Calculated properties

Task: estimate the r²SCAN result for NaAlVO4 in Cmc21.
Answer: net magnetization 0.00 μ_B/atom

Task: estimate the r²SCAN result for NaFe(SO4)F in C2/c.
Answer: net magnetization 0.00 μ_B/atom

Task: estimate the r²SCAN result for W₂NiBe₂Si in C2/m, no. 12.
Answer: net magnetization 0.00 μ_B/atom

Task: estimate the r²SCAN+rVV10 result for La₃BiO₄Cl₄ in Amm2, no. 38.
Answer: net magnetization 0.00 μ_B/atom

Q: What does PBE give for Ta₃Ni₂RuSi₃ in Amm2, no. 38?
A: The net magnetization is 0.00 μ_B/atom.

Task: estimate the r²SCAN+rVV10 result for LiOH·H2O in Cm.
Answer: net magnetization 0.00 μ_B/atom

Q: What does r²SCAN give for VNiB in Cmcm?
A: The net magnetization is 0.00 μ_B/atom.

Q: What does r²SCAN+U give for BaMoF₄ in I4/mcm, no. 140 (remark: the magnetic order is undecided)?
A: The net magnetization is 0.67 μ_B/atom.

Q: What does r²SCAN give for Sr₂GaTaO₆ in R-3, no. 148?
A: The net magnetization is 0.00 μ_B/atom.

Q: What does r²SCAN give for Cu₂Mg(PO₄)₂ in P1, no. 1?
A: The net magnetization is 0.00 μ_B/atom.

Task: estimate the r²SCAN+D4 result for GeB₂O₃F₂ in C2/m, no. 12.
Answer: net magnetization 0.00 μ_B/atom

Task: estimate the r²SCAN+rVV10 result for IrIBr₂ in C2/m, no. 12.
Answer: net magnetization 0.00 μ_B/atom

Q: What does r²SCAN give for Mn₂Pd₂SbTe in P-4m2, no. 115?
A: The net magnetization is 1.52 μ_B/atom.

Task: estimate the r²SCAN result for Hf4Mn5Fe3 in Amm2.
Answer: net magnetization 0.95 μ_B/atom

Task: estimate the PBE result for PtTl₂ in I4/mcm, no. 140.
Answer: net magnetization 0.00 μ_B/atom

Task: estimate the r²SCANh result for Mg₂CdZn₂S₅ in I-4m2, no. 119.
Answer: net magnetization 0.00 μ_B/atom